[HSE06 on r2SCAN geometries] low-density non-crystalline InGaZnO4 (mass density 5.53 g/cm³), O atom (neighbours Ga at 2.00 Å (which has 5 O), In at 2.11 Å (4 O), Zn at 2.14 Å (4 O), In at 2.26 Å (5 O); 2.76 Å from the defect) at an O vacancy (charge +2; the missing O was bonded to 2 In, 1 Ga and 1 Zn; nearest metals Ga at 2.0 Å, Zn at 2.0 Å, In at 2.2 Å, In at 2.7 Å and In at 2.8 Å) (remark: such values missed their lab check; a learned potential made the glass): ¹⁷O QCC (C_Q) = 2.79 MHz, electric-field-gradient (EFG) asymmetry η = 0.36